At the WC level, AlCuCo (F-43m) shows a density of electronic states g(E) within roughly 0.4 eV on either side of the Fermi level of 1.095 states/eV per atom and a maximum local spin moment of 0.001 μB.
At the optB88-vdW level, a neutral vacancy on the iridium sublattice (V_Ir) in IrLaSi3 (I4mm) (supercell size: 45 atoms) shows a density of electronic states g(E) within roughly 0.4 eV on either side of the Fermi level of 0.334 states/eV per atom.
At the LDA level, gallium incorporated on the silicon sublattice (Ga_Si) in WSiC2 (P63mc) (x_Ga = 25%) shows a density of electronic states g(E) within roughly 0.4 eV on either side of the Fermi level of 0.431 states/eV per atom.
According to revTPSS, Sn4S5Te3 (Cm) has a density of electronic states g(E) within roughly 0.4 eV on either side of the Fermi level of 0.189 states/eV per atom.
At the PBE+D3(BJ) level, tantalum incorporated on the niobium sublattice (Ta_Nb) in WNbS2Se2 (P-6m2) (site fraction 1/4) shows a density of electronic states g(E) within roughly 0.4 eV on either side of the Fermi level of 0.386 states/eV per atom.
At the PBEsol level, TiNbRu2 (P4/mmm) shows a density of electronic states g(E) within roughly 0.4 eV on either side of the Fermi level of 0.826 states/eV per atom.
At the PBEsol level, zirconium incorporated on the scandium sublattice (Zr_Sc) in ScS (Immm) (6.25% Zr-doped, under -0.75% (110) epitaxial strain) shows a density of electronic states g(E) within roughly 0.4 eV on either side of the Fermi level of 0.501 states/eV per atom.
According to r2SCAN, η-Hf3N2 (R-3m) has a density of electronic states g(E) within roughly 0.4 eV on either side of the Fermi level of 0.299 states/eV per atom.
According to r2SCAN, rock-salt HfC (Fm-3m) has a density of electronic states g(E) within roughly 0.4 eV on either side of the Fermi level of 0.125 states/eV per atom.
According to PBEsol, the neutral hydrogen interstitial (H_i) in hexagonal Laves phase Cr2Ta (supercell size: 36 atoms) has a density of electronic states g(E) within roughly 0.4 eV on either side of the Fermi level of 0.951 states/eV per atom.
At the r2SCAN+rVV10 level, PdSbSe (P213) shows a density of electronic states g(E) within roughly 0.4 eV on either side of the Fermi level of 0.383 states/eV per atom.
At the revPBE level, IrAl3 (P63/mmc) shows a density of electronic states g(E) within roughly 0.4 eV on either side of the Fermi level of 0.297 states/eV per atom.